Calculated properties

When one impact of a neutral 25 eV Ar atom on α-cristobalite SiO2(101) with 4.9 single silanols per nm², after adding 2.5 HCl per nm² (incident along the normal, aimed at a point 0.1 Å from the highest Si atom, on a line that passes 1.16 Å from H 0.5 Å above the top and 0.81 Å from O 0.1 Å below the top, slab at 0 K, depths below the host's highest atom, negative above it) is calculated with r2SCAN molecular dynamics (remark: the total energy wasn't well conserved; one trajectory, not a mean), the projectile's kinetic energy 34.6 fs into the simulation is 9.85 eV, the projectile's kinetic energy 44.6 fs into the simulation is 6.20 eV, the projectile's kinetic energy 97.8 fs into the simulation is 2.65 eV, the projectile's kinetic energy 158 fs into the simulation is 1.84 eV, the projectile's kinetic energy 242.2 fs into the simulation is 1.77 eV and the projectile's kinetic energy 305.1 fs into the simulation is 1.81 eV.
When one impact of a neutral 25 eV Ar atom on H/Si(111) at 1 ML on top Si sites with 5.2 H atoms per nm² swapped for Br (impinging along the normal, aimed 0.1 Å from the highest Si, with the line 0.11 Å from an H atom 1.5 Å over the top and 0.10 Å from an Si atom in the top level, surface at 0 K, depths below the host's highest atom (above it negative)) is calculated with r2SCAN molecular dynamics (remark: one trajectory, not a mean), the projectile's kinetic energy 1.2 fs into the simulation is 25.03 eV, the projectile's kinetic energy 7.1 fs into the simulation is 24.91 eV, the projectile's kinetic energy 13 fs into the simulation is 23.93 eV, the projectile's kinetic energy 19 fs into the simulation is 19.55 eV, the projectile's kinetic energy 22.1 fs into the simulation is 15.26 eV and the projectile's kinetic energy 26.5 fs into the simulation is 11.60 eV.